Computed values

| Formula | Space group | Case | Theory | Result | measured |
|---|---|---|---|---|---|
| SnNiZr half-Heusler | - | - | DFT-r2SCAN | ρ 7.80 g/cc; energy relative to competing phases -205 meV atom⁻¹; E_coh per atom 5.26 eV atom⁻¹ | density = 7.81 g/cm³ (MgAgAs type, X-ray density, X-ray powder diffraction) |
| GaNiTi | P-62m | - | DFT-r2SCAN | ρ 7.17 g/cc; energy relative to competing phases -37 meV atom⁻¹; E_coh per atom 4.63 eV atom⁻¹; DOS at the Fermi level 0.48 per eV per atom | - |
| Bi₃Gd₅ | P6₃/mcm | - | DFT-r2SCAN | ρ 9.71 g/cc; energy relative to competing phases 4 meV atom⁻¹; E_coh per atom 4.25 eV atom⁻¹; DOS at the Fermi level 0.38 per eV per atom | - |
| otavite (CdCO₃) | - | - | DFT-r2SCAN | ρ 4.98 g/cc; energy relative to competing phases -186 meV atom⁻¹; E_coh per atom 4.95 eV atom⁻¹ | density = 5.026 g/cm³ (hexagonal) |
| Nb₃Ta₅Na₃K₅O₂₄ | P1 | - | DFT-r2SCAN | ρ 6.02 g/cc; energy relative to competing phases 12 meV atom⁻¹; E_coh per atom 6.22 eV atom⁻¹ | - |
| CuZn2AlS4 | I-4 | - | DFT-r2SCAN | ρ 3.83 g/cc; E_coh per atom 3.75 eV atom⁻¹ | - |
| Al₂₂Mg₇O₄₀ | Cm | - | DFT-r2SCAN | ρ 3.61 g/cc; energy relative to competing phases 41 meV atom⁻¹; E_coh per atom 6.19 eV atom⁻¹ | - |
| In₂Tb₆C | Fm-3m | - | DFT-r2SCAN | ρ 8.40 g/cc; energy relative to competing phases 0 meV atom⁻¹; DOS at the Fermi level 0.83 per eV per atom | - |
| PtGeSe | Pca2₁ | - | DFT-r2SCAN | ρ 10.33 g/cc; energy relative to competing phases -187 meV atom⁻¹; E_coh per atom 4.65 eV atom⁻¹ | density = 10.52 g/cm³ (orthorhombic, X-ray density) |
| HfZnGa | P-6m2 | - | DFT-PBEsol | ρ 10.65 g/cc; energy relative to competing phases 20 meV atom⁻¹; DOS at the Fermi level 0.35 per eV per atom | - |
| ScCuBaS₃ | Cmcm | - | DFT-r2SCAN | ρ 4.43 g/cc; energy relative to competing phases -67 meV atom⁻¹; E_coh per atom 5.03 eV atom⁻¹ | - |
| Mg2ZnSe2S | Cmc21 | - | DFT-r2SCAN | ρ 3.53 g/cc; energy relative to competing phases 30 meV atom⁻¹; E_coh per atom 3.45 eV atom⁻¹ | - |
| Ga₂HgSe₃ | C2/m | - | DFT-r2SCAN | ρ 5.87 g/cc; energy relative to competing phases 73 meV atom⁻¹; E_coh per atom 2.80 eV atom⁻¹ | - |
| Ge3As2P | C2/m | - | r²SCAN+rVV10 | ρ 4.83 g/cc; energy relative to competing phases 1 meV atom⁻¹; E_coh per atom 3.68 eV atom⁻¹ | - |
| Ba₂MgB₂O₆ | R-3m | - | r²SCAN+rVV10 | ρ 5.13 g/cc; energy relative to competing phases -48 meV atom⁻¹; E_coh per atom 6.35 eV atom⁻¹ | - |
| CaZrMn4Si4 | P4/mmm | - | DFT-r2SCAN | ρ 5.03 g/cc; energy relative to competing phases 44 meV atom⁻¹; E_coh per atom 4.45 eV atom⁻¹; DOS at the Fermi level 0.36 per eV per atom | - |
| CuBa | P6₃/mmc | - | vdW-DF3-opt2 | ρ 4.87 g/cc; energy relative to competing phases -53 meV atom⁻¹; DOS at the Fermi level 0.53 per eV per atom | - |
| Ga₄Sc₄O₁₁ | P1 | - | r²SCAN+rVV10 | ρ 5.32 g/cc; energy relative to competing phases 158 meV atom⁻¹; E_coh per atom 6.02 eV atom⁻¹ | - |
| ZnNiZr₄ | I422 | - | DFT-r2SCAN | ρ 7.08 g/cc; energy relative to competing phases 41 meV atom⁻¹; E_coh per atom 5.03 eV atom⁻¹; DOS at the Fermi level 1.14 per eV per atom | - |
| CuInTe2 | I-42d | - | DFT-r2SCAN | ρ 5.94 g/cc; energy relative to competing phases -31 meV atom⁻¹; E_coh per atom 3.07 eV atom⁻¹ | density = 6.1 g/cm³ (chalcopyrite), cohesive energy = 2.78 eV per atom (mass spectrometry) |
| Cu2HgSiS4 | Pmn21 | - | DFT-r2SCAN | ρ 5.23 g/cc; energy relative to competing phases -2 meV atom⁻¹; E_coh per atom 3.59 eV atom⁻¹ | density = 5.218 g/cm³ (wurtz-stannite, 300 K, X-ray) |
| PtAs | Cmc2₁ | spin-restricted | DFT-r2SCAN | ρ 12.61 g/cc; E_coh per atom 4.52 eV atom⁻¹; DOS at the Fermi level 0.366 per eV per atom | - |
| Rh₂ErB₂C | I4/mmm | - | DFT-r2SCAN | ρ 9.30 g/cc; energy relative to competing phases 15 meV atom⁻¹; DOS at the Fermi level 0.33 per eV per atom | - |
| SnPd₂Ba | Pmmn | - | DFT-r2SCAN | ρ 7.49 g/cc; energy relative to competing phases -34 meV atom⁻¹; E_coh per atom 4.11 eV atom⁻¹; DOS at the Fermi level 0.62 per eV per atom | - |